First-principles data

Q: What does HSE06 give for Lu on Hf's site next to Mg on Hf's site in monoclinic HfO2 [P21/c]?
A: The spin magnetic moment in the -3 charge state is 0 Bohr magnetons.

Task: estimate the HSE06 result for the (Al_Si–V_Si) defect complex in 4H-carborundum (remark: Al_Si–v_Si(-1) can rearrange into a lower defect; Al_Si–v_Si can rearrange into a lower defect; another spin is within 0.1 eV).
Answer: spin magnetic moment in the -1 charge state 2 Bohr magnetons